Calculated properties

Formula; System; Theory; Remark; Result
dissociation of adsorbed Ni(NO) into Ni* and NO* on Ni/Si-terminated NiSi(111); -; r2SCAN+rVV10//rev-vdW-DF2; this method puts whole depositions too far uphill; reaction energy (each species adsorbed separately) -0.89 eV
aqueous cleavage of the Si-Si bond of Si(OSiH3)(SiH3)(OH)-SiH3 (a cluster model of silicon with oxygen) by OH⁻; 3 extra explicit H2O, [etchant] = 1 M, associative pathway; LC-ωPBE-D3(BJ)/SMD//B3LYP-D4; this method missed its lab check; "Gibbs energy of the reactant complex relative to the separated reactants (25 °C) -15.0 kJ/mol; Gibbs energy of the first transition state relative to the separated reactants (Si-O forms and H transfer, 25 °C) 38.8 kJ/mol; Gibbs energy of the first intermediate relative to the separated reactants (adduct, 25 °C) 7.4 kJ/mol; Gibbs energy of the second transition state relative to the separated reactants (Si-Si breaks, 25 °C) 21.1 kJ/mol; Gibbs energy of the second intermediate relative to the separated reactants (with the bond broken and a new group on the center, 25 °C) -0.1 kJ/mol; Gibbs energy of the third transition state relative to the separated reactants (H transfer, 25 °C) 0.8 kJ/mol"
step from cyclo[CH2CH2CHCHCH2CHCHCH]* and O* (initial state) to cyclo[CH2CHCHCHCH2CHCHCH]* and OH* (final state) on the Rh(111) facet; -; rev-vdW-DF2; not checked against measurements; reaction energy (each species adsorbed separately) -0.14 eV
clean Ru(0001); one impact of a neutral 15 eV Ar atom, incident perpendicular to a 0 K slab, targeted 0.1 Å from the middle of the widest opening between the top atoms, undeflected path passing 1.46 Å from one top Ru atom and 1.58 Å from another, depths positive below and negative above the uppermost host atom; r2SCAN molecular dynamics; one trajectory, not a mean; "distance from the projectile to its nearest atom (at 1.3 fs) 4.16 Å; distance from the projectile to its nearest atom (at 8.9 fs) 3.55 Å; distance from the projectile to its nearest atom (at 16.6 fs) 2.98 Å; distance from the projectile to its nearest atom (at 24.4 fs) 2.44 Å; distance from the projectile to its nearest atom (at 33.1 fs) 1.98 Å; distance from the projectile to its nearest atom (at 39.9 fs) 1.83 Å"
near-interfacial oxygen vacancy in the SiO2/Si(110) system; 4.7 Å from interface 2 in a-SiO2, coordinated by 2 Si; HSE06; "one site in one model; a metastable level; this method missed its lab check"; "transition level above valence band of Si (+2/+1) 0.59 eV; transition level below conduction band of Si (+2/+1) 0.53 eV; transition level above valence band of amorphous SiO2 (+2/+1) 4.19 eV; transition level below conduction band of amorphous SiO2 (+2/+1) 3.28 eV"
gas-phase reaction IrCl(cod) → IrCl + cod; cod: 1,5-cyclooctadiene; a collision-limit estimate on PBE0-D3(BJ); "not checked against measurements; spin-orbit coupling is treated only roughly"; "log10 of an upper bound on the high-pressure rate constant in s⁻¹ (200 °C) -28.4; log10 of an upper bound on the high-pressure rate constant in s⁻¹ (300 °C) -20.0; log10 of an upper bound on the high-pressure rate constant in s⁻¹ (400 °C) -14.2"
reaction Sc(N(CH3)2)3* → Sc(CH3NCH2)(N(CH3)2)2* + H* on Al/Sc-terminated Al3Sc(111); -; harmonic transition-state theory on rev-vdW-DF2; this method missed its lab check on barriers; "log10 of the forward rate constant in s⁻¹ (200 °C) 6.7; log10 of the forward rate constant in s⁻¹ (300 °C) 7.8; log10 of the forward rate constant in s⁻¹ (400 °C) 8.6; log10 of the backward rate constant in s⁻¹ (300 °C, per site at unit coverages) 5.9; log10 of the reaction probability per collision from the gas (300 °C) 0.0"
CH2C(O)CHC(C)O(ads) → CH2C(O)CHCC(ads) + O(ads) on the Co(0001) surface; -; RPBE//rev-vdW-DF2; -; activation barrier from the adsorbed reactant 1.08 eV